Simulation summary

exchange reaction TiI4(g) + BH3(g) → TiHI3(g) + BH2I(g) by ωB97X-D3(BJ) -> r(Ti–I) of the reacting bond in the first reactant 2.49 Å, Ti–I Mayer bond order in the first reactant (reacting bond) 1.33, Ti Hirshfeld charge (first reactant) 0.17 e, R_B–H (reacting bond in reactant 2) 1.20 Å, Mayer bond order of the reacting B-H bond in the second reactant 0.98, Hirshfeld charge on B in the second reactant 0.18 e
gas-phase ligand substitution of TiI4 with SiH3N(CH3)2, giving Ti(N(CH3)2)I3 and releasing SiH3I by ωB97X-D3(BJ) -> r(Ti–I) of the reacting bond in the first reactant 2.49 Å, Ti–I Mayer bond order in the first reactant (reacting bond) 1.33, Ti Hirshfeld charge (first reactant) 0.17 e, R_Si–N (reacting bond in reactant 2) 1.72 Å, Mayer bond order of the reacting Si-N bond in the second reactant 1.11, Hirshfeld charge on Si in the second reactant 0.34 e
insertion reaction TiI4 + SiH2 → Ti(SiH2I)I3 in the gas phase by ωB97X-D3(BJ) -> r(Ti–I) of the reacting bond in the first reactant 2.49 Å, Ti–I Mayer bond order in the first reactant (reacting bond) 1.33, Ti Hirshfeld charge (first reactant) 0.17 e
the gas-phase silylation TiI4 + SiH4 → Ti(SiH3)I3 + HI by ωB97X-D3(BJ) -> r(Ti–I) of the reacting bond in the first reactant 2.49 Å, Ti–I Mayer bond order in the first reactant (reacting bond) 1.33, Ti Hirshfeld charge (first reactant) 0.17 e, R_H–Si (reacting bond in reactant 2) 1.48 Å, Mayer bond order of the reacting H-Si bond in the second reactant 0.96
protonolysis reaction TiI4 + CH3CH(CH3)OH → Ti(CH3CH(CH3)O)I3 + HI in the gas phase by ωB97X-D3(BJ) -> r(Ti–I) of the reacting bond in the first reactant 2.49 Å, Ti–I Mayer bond order in the first reactant (reacting bond) 1.33, Ti Hirshfeld charge (first reactant) 0.17 e, R_H–O (reacting bond in reactant 2) 0.96 Å, Mayer bond order of the reacting H-O bond in the second reactant 0.98
ligand-exchange intermediate for TiI4(g) + TiCl4(g) → TiClI3(g) + TiCl3I(g), singlet spin state, old bonds retained alongside the new by ωB97X-D3(BJ) -> Ti–I separation for the bond that undergoes scission in the reaction 2.73 Å, bond order (Mayer) of the Ti–I bond broken on going from reactants to products 0.72, Ti–Cl separation for the bond that undergoes scission in the reaction 2.45 Å, bond order (Mayer) of the Ti–Cl bond broken on going from reactants to products 0.60, Ti-Cl internuclear distance for the bond formed in going from reactants to products 2.41 Å, MBO(Ti–Cl) for the bond formed during the reaction 0.65
post-reactive complex in the gas-phase abstraction reaction of H atoms with TiI4 to give TiI3 and HI, S = 1/2 by ωB97X-D3(BJ) -> Ti–I separation for the bond that undergoes scission in the reaction 2.73 Å, bond order (Mayer) of the Ti–I bond broken on going from reactants to products 0.57, H-I internuclear distance for the bond formed in going from reactants to products 1.62 Å, MBO(H–I) for the bond formed during the reaction 0.95
transition state of the gas-phase ligand exchange TiI4 + SiH3N(CH3)2 → Ti(N(CH3)2)I3 + SiH3I, singlet pathway by ωB97X-D3(BJ) -> length of the breaking Ti–I bond 2.75 Å, Ti–I Mayer BO (bond being broken) 0.70, length of the breaking Si–N bond 2.04 Å, Si–N Mayer BO (bond being broken) 0.56, Ti···N separation in the nascent bond 2.06 Å, Mayer bond order (MBO) of the Ti–N bond being formed 0.68
the gas-phase ligand exchange TiI4 + AlH3 → TiHI3 + AlH2I by ωB97X-D3(BJ) -> r(Ti–I) of the reacting bond in the first reactant 2.49 Å, Ti–I Mayer bond order in the first reactant (reacting bond) 1.33, Ti Hirshfeld charge (first reactant) 0.17 e, R_Al–H (reacting bond in reactant 2) 1.59 Å, Mayer bond order of the reacting Al-H bond in the second reactant 0.95, Hirshfeld charge on Al in the second reactant 0.49 e
the gas-phase abstraction TiI4 + CH3 → TiI3 + CH3I by ωB97X-D3(BJ) -> r(Ti–I) of the reacting bond in the first reactant 2.49 Å, Ti–I Mayer bond order in the first reactant (reacting bond) 1.33, Ti Hirshfeld charge (first reactant) 0.17 e
exchange reaction TiBr4(g) + SiH2I2(g) → TiBr3I(g) + SiH2BrI(g) by ωB97X-D3(BJ) -> Ti-I distance (new bond, first product) 2.49 Å, Mayer bond order of the first product's new titanium–iodine bond 1.33, partial atomic charge (Hirshfeld) on Ti in product 1 0.27 e, Si-Br bond length in the second product (bond formed by the reaction) 2.20 Å, Mayer bond index for the Si-Br bond formed in the second product 1.17, Si Hirshfeld charge (product 2) 0.27 e
ligand-exchange reaction TiI4 + Al(N(CH3)2)3 → Ti(N(CH3)2)I3 + Al(N(CH3)2)2I in the gas phase by ωB97X-D3(BJ) -> r(Ti–I) of the reacting bond in the first reactant 2.49 Å, Ti–I Mayer bond order in the first reactant (reacting bond) 1.33, Ti Hirshfeld charge (first reactant) 0.17 e, R_Al–N (reacting bond in reactant 2) 1.78 Å, Mayer bond order of the reacting Al-N bond in the second reactant 1.11, Hirshfeld charge on Al in the second reactant 0.58 e
the gas-phase ligand exchange TiI4 + Al(C2H5)3 → Ti(C2H5)I3 + Al(C2H5)2I by ωB97X-D3(BJ) -> r(Ti–I) of the reacting bond in the first reactant 2.49 Å, Ti–I Mayer bond order in the first reactant (reacting bond) 1.33, Ti Hirshfeld charge (first reactant) 0.17 e, R_Al–C (reacting bond in reactant 2) 1.96 Å, Mayer bond order of the reacting Al-C bond in the second reactant 1.03, Hirshfeld charge on Al in the second reactant 0.57 e